AgBSe2 (space group P-1)
functional: r2SCAN and r2SCAN+rVV10
largest ωLO among the polar modes: 806 cm^-1

ZrCl3 (space group C2/m)
functional: r2SCAN and r2SCAN+rVV10
largest ωLO among the polar modes: 366 cm^-1

Nb2Cs5S4Cl9 (space group Immm)
functional: r2SCAN and r2SCAN+rVV10
largest ωLO among the polar modes: 592 cm^-1

Bi4O7 (space group P-1)
functional: r2SCAN
largest ωLO among the polar modes: 639 cm^-1

CoZnAg2F6 (space group P21/c)
functional: r2SCAN+U and HSE06
largest ωLO among the polar modes: 488 cm^-1

ZnCaSrSbAs (space group Cmc21)
functional: r2SCAN and r2SCAN+rVV10
largest ωLO among the polar modes: 236 cm^-1

GeSi7O16 (space group P3121)
functional: r2SCAN
largest ωLO among the polar modes: 1223 cm^-1

Ca11Al14O32 (space group C2)
functional: r2SCAN
largest ωLO among the polar modes: 987 cm^-1

In2S3 (space group Fddd)
functional: r2SCAN
largest ωLO among the polar modes: 309 cm^-1

Sn3CaS4 (space group Pm)
functional: r2SCAN and r2SCAN+rVV10
largest ωLO among the polar modes: 286 cm^-1

LiZnPO4 (space group Pna21)
functional: r2SCAN
largest ωLO among the polar modes: 1152 cm^-1

RbC3O3 (space group C2/m)
functional: r2SCAN
largest ωLO among the polar modes: 1628 cm^-1

InBa3S4Cl (space group I4/mcm)
functional: r2SCAN and r2SCAN+rVV10
largest ωLO among the polar modes: 379 cm^-1

HgCu2SiTe2S2 (space group C2)
functional: r2SCAN
largest ωLO among the polar modes: 483 cm^-1

Sm2O2S (space group P-3m1)
functional: r2SCAN
largest ωLO among the polar modes: 544 cm^-1

KInBr3 (space group P-3)
functional: r2SCAN and r2SCAN+rVV10
largest ωLO among the polar modes: 243 cm^-1

Ba2LaBiO6 (space group C2/m)
functional: r2SCAN
largest ωLO among the polar modes: 618 cm^-1

MnBaP2O7 (space group P-1)
functional: r2SCAN+U and HSE06
largest ωLO among the polar modes: 1257 cm^-1

MgKSb (space group P4/nmm)
functional: r2SCAN and r2SCAN+rVV10
largest ωLO among the polar modes: 274 cm^-1

WCrO3 (space group P21/c)
functional: r2SCAN+U and HSE06
largest ωLO among the polar modes: 702 cm^-1

Ti4Pb2O9F2 (space group C2/m)
functional: r2SCAN
largest ωLO among the polar modes: 942 cm^-1

Bi2CeLi3 (space group P-3m1)
functional: r2SCAN and HSE06
largest ωLO among the polar modes: 353 cm^-1

Hf2BaO5 (space group C2/m)
functional: r2SCAN
largest ωLO among the polar modes: 818 cm^-1

Dy2SiO4Se (space group Pbcm)
functional: r2SCAN
largest ωLO among the polar modes: 1001 cm^-1

Ca3P4 (space group Fdd2)
functional: r2SCAN
largest ωLO among the polar modes: 427 cm^-1

BaSr2CaS4 (space group P2/m)
functional: r2SCAN and r2SCAN+rVV10
largest ωLO among the polar modes: 303 cm^-1

Fe2SeS3 (space group Pm)
functional: r2SCAN
largest ωLO among the polar modes: 448 cm^-1

o-MnHoO3
functional: r2SCAN+U and HSE06
largest ωLO among the polar modes: 705 cm^-1

CaCr2P2O8 (space group P-1)
functional: r2SCAN+U and HSE06
largest ωLO among the polar modes: 1199 cm^-1

Ba3P6O6N8 (space group P-3)
functional: r2SCAN
largest ωLO among the polar modes: 1262 cm^-1

Ga2Ag2Te3Se (space group C2)
functional: r2SCAN and r2SCAN+rVV10
largest ωLO among the polar modes: 242 cm^-1

Hg3Se2Cl2 (space group I213)
functional: r2SCAN and r2SCAN+rVV10
largest ωLO among the polar modes: 223 cm^-1